First-principles data

| compound | space group | functional | result | observed |
|---|---|---|---|---|
| orthorhombic PtPd<sub>3</sub>Ir<sub>4</sub>Th<sub>4</sub> | #47 | DFT (r2SCAN) | density 15.12 g/cm³; cohesive energy 6.81 eV/atom; states at Fermi level 0.364 per eV per atom | - |
| hexagonal KBr (potassium bromide) | #194 | DFT-PBE | density 2.61 g/cm³; cohesive energy 2.86 eV/atom | KBr (Fm-3m): cohesive energy = 142 kcal/mol, or 3.08 eV per atom (six-coordinate structure); KBr (cubic, Fm-3m): density = 2.74 g/cm³ (single crystal, 298 K) |
| orthorhombic Pb<sub>7</sub>NaCs<sub>3</sub>O<sub>16</sub> | #63 | r²SCAN+rVV10 | density 6.44 g/cm³; energy above competing phases 47 meV/atom; cohesive energy 3.82 eV/atom | - |
| tetragonal NGW | #82 | DFT (r2SCAN) | density 7.25 g/cm³; energy above competing phases -34 meV/atom; cohesive energy 6.37 eV/atom | - |
| Sr4Mn3O10 | Cmce | r²SCAN+U | density 5.24 g/cm³; energy above competing phases 4 meV/atom | - |
| β-trilithium arsenate | - | DFT (r2SCAN) | density 3.20 g/cm³; energy above competing phases -146 meV/atom; cohesive energy 4.46 eV/atom | density = 3.07 g/cm³ (orthorhombic, 288 K) |
| orthorhombic FeMnKP<sub>2</sub> | #67 | r²SCAN+rVV10 | density 3.49 g/cm³; cohesive energy 3.87 eV/atom | - |
| monoclinic EuSO<sub>4</sub> (europium(II) sulfate) | #11 | DFT (r2SCAN) | density 5.30 g/cm³; energy above competing phases 35 meV/atom; cohesive energy 5.07 eV/atom | EuSO4 (BaSO4 type, Pnma): density = 5.38 g/cm³ (X-ray diffraction) |
| rhombohedral SnPbTe<sub>2</sub> | #166 | DFT (r2SCAN) | density 7.17 g/cm³; cohesive energy 3.03 eV/atom | - |
| ReOCl3 | C2/m | r²SCAN+rVV10 | density 4.94 g/cm³; energy above competing phases 20 meV/atom; cohesive energy 4.08 eV/atom; states at Fermi level 0.39 per eV per atom | - |
| monoclinic CuBi<sub>2</sub>GeO<sub>6</sub> | #15 | DFT (r2SCAN) | density 7.03 g/cm³; energy above competing phases 108 meV/atom; cohesive energy 4.22 eV/atom | - |
| orthorhombic HgAg<sub>2</sub>SiTe<sub>4</sub> | #31 | r²SCAN+rVV10 | density 6.41 g/cm³; energy above competing phases 8 meV/atom; cohesive energy 2.84 eV/atom | - |
| orthorhombic VSrO<sub>3</sub>Cl | #62 | DFT (r2SCAN) | density 3.99 g/cm³; energy above competing phases -15 meV/atom; cohesive energy 5.56 eV/atom | - |
| monoclinic CuAcS<sub>2</sub> | #14 | DFT (r2SCAN) | density 6.43 g/cm³; energy above competing phases 15 meV/atom; cohesive energy 5.02 eV/atom | - |
| Pb2SnC12F6 | P1 | r²SCAN+rVV10 | density 5.10 g/cm³; energy above competing phases 30 meV/atom; cohesive energy 6.18 eV/atom; states at Fermi level 0.00 per eV per atom | - |
| TaNTe | Pmmn | r²SCAN+rVV10 | density 8.44 g/cm³; energy above competing phases 105 meV/atom; cohesive energy 6.06 eV/atom; states at Fermi level 0.15 per eV per atom | - |
| tetragonal Fe<sub>2</sub>OSe | #123 | r²SCAN+rVV10 | density 6.05 g/cm³; energy above competing phases 140 meV/atom; cohesive energy 4.64 eV/atom; states at Fermi level 0.56 per eV per atom | - |
| monoclinic Co<sub>2</sub>Sr<sub>2</sub>O<sub>5</sub> | #4 | DFT (r2SCAN) | density 5.15 g/cm³; cohesive energy 5.13 eV/atom | - |
| tetragonal SnCu<sub>4</sub>S<sub>5</sub> | #82 | DFT-PBEsol | density 4.83 g/cm³; states at Fermi level 0.49 per eV per atom | - |
| Mn2Ni4AlSi | R-3m | DFT (r2SCAN) | density 7.12 g/cm³; energy above competing phases 34 meV/atom; cohesive energy 4.64 eV/atom; states at Fermi level 0.54 per eV per atom | - |
| monoclinic ThCdF<sub>6</sub> | #12 | DFT (r2SCAN) | density 7.49 g/cm³; energy above competing phases 6 meV/atom; cohesive energy 5.24 eV/atom | - |
| rhombohedral CoEu<sub>2</sub>H<sub>6</sub>Cl | #166 | DFT (r2SCAN) | density 5.22 g/cm³; cohesive energy 3.27 eV/atom | - |
| η-Zn<sub>2</sub>Mg | #194 | DFT-PBE | density 5.15 g/cm³; cohesive energy 1.38 eV/atom; states at Fermi level 0.26 per eV per atom | Zn2Mg (η', distorted Ni2In (B8_2) type, P21/m): density = 4.34 g/cm³ (density from lattice constants, precipitate in Al-Zn-Mg alloy, electron diffraction) |
| titanite-type CaSi2O5 | C2/c | DFT (r2SCAN) | density 3.64 g/cm³; energy above competing phases 61 meV/atom; cohesive energy 6.32 eV/atom | - |